Formula, Symmetry, Theory, Formation energy [eV atom⁻¹], expt.
Sr3MgP, Pm-3m, DFT-r2SCAN, -0.58, -
BaNi₂P₂, I4/mmm, DFT-PBEsol, -0.86, -
BaOs₂P₂, I4/mmm, DFT-r2SCAN, -0.81, -
LuHSe, P-6m2, DFT-r2SCAN, -1.52, -
CaCuN, Pnma, DFT-r2SCAN, -0.42, -
ZrSiS₄, C2/m, vdW-DF-cx, -1.09, -
KSnBi, P63mc, r²SCAN+rVV10, -0.35, -
rhombohedral copper(I) iodide, R3̄m, r²SCAN+D4, -0.17, CuI (F-43m): formation enthalpy = -0.353 eV/atom (298 K)
NaCuCO₃, Ibca, r²SCAN+rVV10, -1.45, -
cesium metaarsenite, Cc, r²SCAN+rVV10, -1.66, -
hurlbutite (CaBe₂(PO₄)₂), -, DFT-r2SCAN, -2.91, -
ZnAu₂Cl₄, I4̄, r²SCAN+rVV10, -0.56, -